## Ti2HF (space group #115)
PBE results
average volume per atom: 11 A^3/atom

## Sn2GeS3 (space group #164)
PBE results
remark: doubtful
Hill shear modulus: 35.15 GPa
E_VRH: 87.43 GPa
elastic stiffness coefficient c11: 100.1 GPa
elastic stiffness coefficient c12: 27.47 GPa
elastic stiffness coefficient c13: 41.79 GPa
elastic stiffness coefficient c33: 89.71 GPa

## HfSSe (space group #160)
PET-OMat-S+D3(BJ) (machine-learned potential) results
average volume per atom: 23 A^3/atom

## CdZnS2 (space group P3m1), -1.2% uniaxial strain along [0001]
PBEsol results
avg. transverse strain ε_T: 0.381 %

## YBiCr2O6 (space group #146), +3.6% (0001) biaxial strain, out-of-plane dimension fixed
WC results
net magnetization: 0.6 μB/atom

## ordered Ge0.5Si0.5O2 (space group #5)
r2SCAN results
average electron effective mass: 0.57 m_e

## HfGeSi2O8 (space group #71)
PBEsol+U results
direction-averaged hole mass m_h (harmonic mean): 1.502 m_e

## Y3Ni13B2 (space group #191), 4.5 GPa
PBE results
DOS near E_F (about ±0.4 eV): 0.758 states/eV per atom
maximum spin magnetic moment on a single atom: 0.003 μ_B

## TaSbO5 (space group #6), -3% equibiaxial strain in (001)
HSE06@PBE results
computed direct gap E_g,dir: 4.448 eV

## LiPt (space group #187)
WC results
computed electronic band gap: 0.0 eV

## Ga2Al2N3Sb (space group #6), -2.25% (001) biaxial strain, out-of-plane dimension fixed
PBEsol results
computed electronic band gap: 0.0 eV

## NiAs-type scandium monotelluride (space group #194)
PET-OMat-S (machine-learned potential) results
average volume per atom: 26 A^3/atom

## ordered PbHf0.5Ti0.5O3 (space group #99)
MACE-MPA-0 (machine-learned potential) results
elastic stiffness coefficient c11: 240.1 GPa
elastic stiffness coefficient c12: 75.09 GPa
elastic stiffness coefficient c13: 80.36 GPa
elastic stiffness coefficient c33: 104.1 GPa
elastic stiffness coefficient c44: -127.2 GPa

## Bi3SbTe6, sheet
HSE06 results
computed electronic band gap: 1.3 eV

## Al4N3P (space group #156)
PBE+D3(BJ) results
remark: doubtful: the cell may not be fully relaxed
average volume per atom: 17 A^3/atom

## IrPt2NiAl4 (space group #25)
PBEsol results
DOS near E_F (about ±0.2 eV): 0.357 states/eV per atom

## Si3C (space group #160), uniaxial strain ∥ [0001]: -3%
GFN1-xTB (tight binding) results
remark: doubtful: it relaxed to a cell whose proportions differ from the given one's by over 8%
wavenumber of the lowest-lying optical phonon at the Brillouin zone centre (negative if imaginary): 121.4 cm^-1

## MnFeCo6 (space group #123), -1.2% equibiaxial strain in (100)
PET-OMat-S (machine-learned potential) results
average volume per atom: 10 A^3/atom

## ordered Sn0.125Si0.875C (space group #156), uniaxial strain ∥ [0001]: -2%
PBEsol results
static ε_r: 11

## CuAu-ordered GaAs0.5P0.5
PET-OMat-S (machine-learned potential) results
elastic stiffness coefficient c44: 53.90 GPa
Hill-averaged Poisson ratio: 0.234
Vickers hardness (empirical model): 6.408 GPa
polycrystalline longitudinal sound velocity: 5.169 km/s
polycrystalline transverse sound velocity: 3.047 km/s
Debye temperature (elastic): 357.2 K

## MgGaAlSe4 (space group I-4), at 2 GPa
r2SCAN results
remark: without LO-TO splitting
ω_max(Γ): 380 cm^-1

## ordered Mg0.5Zn0.5GeO3 (space group #146), uniaxial strain ∥ [0001]: +0.8%
SevenNet-0 (machine-learned potential) results
strain-induced change in total energy: 0.429 meV/atom
stress along the uniaxial loading direction (positive for tension): 1.687 GPa

## NaLaHf2O6 (space group #123)
optB88-vdW results
remark: doubtful
direction-averaged hole mass m_h (harmonic mean): 1.633 m_e

## InAlS3 (space group #194), uniaxial [11-20] strain of +1%, laterally clamped
PBEsol results
remark: without LO-TO splitting
ω_max(Γ): 439 cm^-1

## BiSbSe3, sheet
PBE0@PBE results
remark: doubtful
EA: 4.7 eV

## HCdSCl (space group #186)
TPSS results
computed direct gap E_g,dir: 2.771 eV

## TiMoN2 (space group #164)
LDA results
average volume per atom: 9 A^3/atom

## PtV2P2Br2 (space group #12), uniaxial [100] strain of +2%, laterally clamped
PBE results
average nearest-neighbor distance: 2.428 Å
shortest bond length from V to its first coordination sphere: 2.322 Å
distance from V to its farthest first-shell neighbor: 2.383 Å

## HfS2, sheet
HSEsol results
computed direct gap E_g,dir: 2.932 eV

## CaReSbBi (space group I4/mmm)
WC results
DOS near E_F (about ±0.2 eV): 0.701 states/eV per atom

## ZrNbN2 (space group #141)
WC results
electronic density of states at the Fermi level N(E_F): 0.426 states/eV per atom
energy relative to the P3m1 phase: -455.6 meV/atom

## LiLa3In4 (space group #107)
SevenNet-0 (machine-learned potential) results
elastic stiffness coefficient c44: 8.41 GPa